Computed values

Compound	System	Theory	Remark	Electric quadrupole coupling constant C_Q of the O-17 nucleus [MHz]
amorphous indium gallium zinc oxide with an atomic ratio of In:Ga:Zn = 1:4:1	O atom (bonded to 2 In and 2 Ga at 1.90 to 2.46 Å), non-defective cell, melt-quench realization 5	HSE06 on r²SCAN geometries	such values missed their lab check; a learned potential made the glass	2.31
Ga-Zn-O in the amorphous phase (Ga:Zn at. ratio 2:1)	O atom (bonded to 3 Ga and 1 Zn; 3.74 Å from the defect) at an O vacancy holding two H (charge 0; as two H on metals; the missing O was bonded to 2 Ga and 1 Zn; nearest metals Ga at 1.7 Å, Ga at 1.9 Å, Zn at 2.0 Å, Zn at 3.0 Å and Ga at 3.1 Å)	HSE06 on r²SCAN geometries	such values missed their lab check; a learned potential made the glass	2.17